Computed values

According to r2SCAN, Zr$_2$SnO$_6$ (P312) has an E$_{form}$ of -2.96 eV atom⁻¹.

At the the learned potential PET-OMATPES, at its own relaxed structure and not DFT's level, Re2CoGaGe4 (P-1) shows a V$_0$ (MLIP-relaxed structure) of 15.35 Å³ per atom, a MLFF-predicted E$_{form}$ after MLFF relaxation of 0.043 eV atom⁻¹ and a ML-potential decomposition energy (negative if stable, all structures relaxed with the same potential) of 101 meV/atom.

According to r²SCAN+rVV10, NiIr$_7$ (P$\bar{6}$m2) (remark: the magnetic order is undecided) has a magnetic moment of 0.09 μ_B/atom.

At the a learned potential, harmonic, on a structure that the potential relaxed and DFT didn't level, ZrTi$_2$Mo$_2$ (I4/mmm) shows a frequency of the softest zone-centre optic mode with a machine-learning interatomic potential (negative when imaginary) of 86 cm^-1, a MLIP highest zone-center phonon frequency without the non-analytical correction of 259 cm^-1, a lowest vibrational wavenumber among modes that double the unit cell (machine-learned force field, negative when imaginary) of 35 cm^-1, a MLIP minimum phonon frequency ω$_{min}$ (negative if imaginary, otherwise 0) of 0 cm^-1, a MLIP maximum phonon frequency of 266 cm^-1 and a mean phonon frequency ⟨ω⟩ (MLIP) of 155 cm^-1.

According to r²SCAN, an upper bound, GeF$_3$ (R$\bar{3}$) has a polar well depth of 0.0 meV/atom and an energy barrier for polarization reversal of 0.0 meV/atom.

At the r2SCAN level, KLiSiF$_6$ (P312) shows a mean atomic volume of 13.5 Å³ per atom.

According to r²SCAN, for the best-conducting or the mean polarisation, NaPo$_6$Te$_2$ (R$\bar{3}$) (remark: above a zero of ε1 at 0.68 eV that is too damped to count) has a lowest plasmon energy for the most conductive or the average polarisation of 5.38 eV.

At the r²SCAN+rVV10 level, RbLuI$_3$ (P6$_3$/mmc) shows a width of the transparency window above the lowest plasmon of 3.00 eV, a spectral width of the hyperbolic region of 0.71 eV, a C* of 4, a CIE L* of 35, a CIELAB red–green component of 0.00 and a CIELAB yellow-blue coordinate b* of -4.

According to rev-vdW-DF2, TiSCl (Pmmn) has an E$_{form}$ of -1.66 eV atom⁻¹.

At the r²SCAN, of the electrons alone, at long wavelengths level, RbBr$_3$ (Cmcm) shows a birefringence of 0.640 and a refractive index of 1.987.

According to the Bethe-Salpeter equation (on r²SCAN's bands), Hg$_2$SbF$_7$ (C2/m) has a S$_1$ exciton binding energy (BSE) of 0.894 eV, an E(first bright exciton) − E(S$_1$) of 0.000 meV, a splitting between the lowest singlet and the first non-dark singlet of 0.000 meV, a total oscillator strength per unit volume of the lowest-energy bright exciton of 2.69 per nm³, a polarization-maximized oscillator strength of the lowest bright excitonic transition of 8.1 per nm³ and an exciton singlet–triplet splitting of 855.1 meV.

At the r²SCAN+rVV10, for the best-conducting or the mean polarisation level, ZnBN (R$\bar{3}$m) shows a lowest plasmon energy for the most conductive or the average polarisation of 4.73 eV.